Computed values

formula  space group  case  method  frequency below which heat is carried in 100 nm grains (50%) [cm-1]  frequency below which heat is carried in 100 nm grains (90%) [cm-1]
Sm4Ge3S12  R3c, no. 161  at 300 kelvin  r2SCAN  39  133
NaCl-type TbN  -  at 300 kelvin  r2SCAN  125  341